With r2SCAN, we obtain for tetragonal Nb3C2 [#127] a volume of 12 Å³/atom.
With PBEsol+D3, we obtain for BaLuO6Br [P312] (at 9 GPa) a volume of 14 Å³/atom.